DFT-r2SCAN predicts that the Σ33(554)[1-10] symmetric tilt boundary in a bcc Mo bicrystal (remark: not checked against measurements) has an ideal work of separation of 4.37 J/m2.
DFT-r2SCAN predicts that the Sigma 3 (22-1)/(001)[1-10] asymmetrical tilt GB in TiN with the NaCl structure (remark: not checked against measurements) has an ideal work of separation of 2.31 J/m2.
DFT-r2SCAN gives the CsCl-type NiAl(110) / 3.4 Cl atoms per nm² / CsCl-type NiAl(110) junction (listed from the bottom up, close-packed rows parallel) (remark: this method missed its lab check; an idealized interface; a lower structure may exist) a work of separation W_sep at the weakest plane of 1.90 J/m2.
DFT-PBEsol gives the Σ21 (541)[-111] symmetric tilt grain boundary in fcc Au (remark: not checked against measurements; may depend on the cell's size) an ideal work of separation of 1.97 J/m2.
DFT-r2SCAN gives the Σ5 (310)[001] symmetric tilt grain boundary in rock-salt ZrN (remark: not checked against measurements) an ideal work of separation of 2.18 J/m2.
DFT-r2SCAN gives hcp Re (30-34)[1-210] symmetric tilt grain boundary (remark: not checked against measurements; the work of separation may be too high; may not be converged; may depend on the cell's size) an ideal work of separation of 5.88 J/m2.
RPBE predicts that the (21-32) twin boundary in hcp Ru (remark: not checked against measurements) has an ideal work of separation of 4.11 J/m2.
RPBE gives the Σ59 symmetric tilt GB with boundary plane (553) and tilt axis [1-10] in FCC iridium (remark: not checked against measurements) an ideal work of separation of 3.24 J/m2.
DFT-PBEsol gives the Σ19 (532)[-111] symmetrical tilt grain boundary in body-centered cubic niobium (remark: not checked against measurements; may depend on the cell's size) an ideal work of separation of 4.27 J/m2.
RPBE gives the Σ19 (331)[1-10] symmetric tilt grain boundary in fluorite CoSi2 (remark: not checked against measurements; may include another fault beside the boundary; a lower structure may exist) an ideal work of separation of 2.23 J/m2.
DFT-PBEsol gives the O-decorated interface (2.8 O/nm²) between two (110)-oriented C11b WSi2 crystals (stack given from the bottom upwards, close-packed rows aligned) (remark: the same calculation in r2SCAN missed its lab check; an idealized interface; a lower structure may exist) a work of separation W_sep at the weakest plane of 3.68 J/m2.
DFT-r2SCAN gives the Σ15 (5-12)[11-2] symmetric tilt grain boundary in bcc Fe (remark: not checked against measurements; r2SCAN probably overstates its magnetism) an ideal work of separation of 3.77 J/m2.
DFT-r2SCAN gives the Σ33 (714)[11-2] symmetric tilt grain boundary in CsCl-type RhAl (remark: not checked against measurements) an ideal work of separation of 2.95 J/m2.
DFT-PBEsol predicts that the Σ59 (7-13)[11-2] symmetric tilt grain boundary in CsCl-type RuAl (remark: not checked against measurements; may depend on the cell's size) has an ideal work of separation of 3.92 J/m2.
DFT-r2SCAN predicts that two CsCl-type IrAl(110) electrodes joined by 7.9 N atoms per nm² (stack given from the bottom upwards, close-packed rows aligned) (remark: this method missed its lab check; an idealized interface; the parted faces rebuild; a lower structure may exist) has a work of separation W_sep at the weakest plane of 2.63 J/m2.
DFT-r2SCAN predicts that the fcc Rh(111) / 12.4 C atoms per nm² / fcc Rh(111) junction (listed from the bottom up, close-packed rows parallel, the two leads twinned) (remark: this method missed its lab check; an idealized interface; it has moments that may be an artifact; a lower structure may exist) has a work of separation W_sep at the weakest plane of 3.65 J/m2.
DFT-r2SCAN predicts that the Σ29 (520)[001] symmetric tilt grain boundary in bcc Ta (remark: not checked against measurements; the work of separation may be too high; may not be converged) has an ideal work of separation of 3.85 J/m2.
DFT-HSE06 predicts that the Σ9 (221)[1-10] symmetric tilt grain boundary in diamond-cubic Si (remark: not checked against measurements) has an ideal work of separation of 3.41 J/m2.
RPBE gives the (11-21) twin–matrix interface in WC-type WC (remark: not checked against measurements) an ideal work of separation of 5.45 J/m2.
DFT-r2SCAN gives the Cu/H/Cu sandwich with fcc (111) leads and an H coverage of 7.5 atoms/nm² (stacking from bottom to top, close-packed rows parallel, leads aligned) (remark: this method missed its lab check; an idealized interface) a work of separation W_sep at the weakest plane of 2.20 J/m2.
DFT-r2SCAN predicts that an asymmetric Σ3 (22-1)/(001) [1-10] tilt boundary in diamond-cubic carbon (remark: not checked against measurements; a lower structure may exist; may not be converged) has an ideal work of separation of 7.16 J/m2.
DFT-r2SCAN gives the (22-41)[1-100] symmetric tilt grain boundary in AlB2-type TiB2 (remark: not checked against measurements) an ideal work of separation of 5.51 J/m2.
DFT-r2SCAN gives the (41-52) twin boundary in WC-type TaN (remark: not checked against measurements; a lower structure may exist) an ideal work of separation of 3.42 J/m2.
DFT-r2SCAN predicts that the Σ3 (77-2)/(1 1 10) ATGB with a [1-10] tilt axis in bcc-W (remark: not checked against measurements) has an ideal work of separation of 6.03 J/m2.
DFT-PBEsol predicts that the C-decorated interface (7.1 C/nm²) between two (110)-oriented C11b MoSi2 crystals (stack given from the bottom upwards, close-packed rows aligned) (remark: the same calculation in r2SCAN missed its lab check; an idealized interface; a lower structure may exist) has a work of separation W_sep at the weakest plane of 3.52 J/m2.
DFT-HSE06 predicts that the Sigma 3 (110)/(114)[1-10] asymmetrical tilt GB in MgO with the NaCl structure (remark: not checked against measurements) has an ideal work of separation of 1.92 J/m2.
RPBE gives the Σ55 (9-52)[11-2] symmetric tilt grain boundary in fcc Al (remark: not checked against measurements) an ideal work of separation of 1.35 J/m2.
RPBE predicts that the C54 TiSi2(001) / 7.7 F atoms per nm² / bcc Mo(110) junction (layers listed bottom to top, 4:11 surface-cell match, strain up to 2%, close-packed rows of each crystal rotated 13° from those of the previous one, a < b < c setting) (remark: the same calculation in r2SCAN missed its lab check; an idealized interface; the parted faces rebuild; a lower structure may exist) has a work of separation W_sep at the weakest plane of 0.92 J/m2.
DFT-r2SCAN predicts that the twin boundary on (21-33) in hcp Ti (remark: not checked against measurements; r2SCAN puts another bulk phase lower; a lower structure may exist; may depend on the cell's size; the boundary is a wide layer) has an ideal work of separation of 3.47 J/m2.
RPBE gives a (122) twin in C54-type TiSi2 (axes ordered a < b < c) (remark: not checked against measurements) an ideal work of separation of 2.25 J/m2.
RPBE gives the Σ9 (221)[1-10] symmetric tilt boundary in fcc Ag (remark: not checked against measurements) an ideal work of separation of 0.89 J/m2.
DFT-PBEsol predicts that the B20 CoSi(001) homojunction at an interfacial C coverage of 7.8 atoms nm⁻² (stack given from the bottom upwards, close-packed rows aligned) (remark: the same calculation in r2SCAN missed its lab check; an idealized interface; a lower structure may exist) has a work of separation W_sep at the weakest plane of 3.33 J/m2.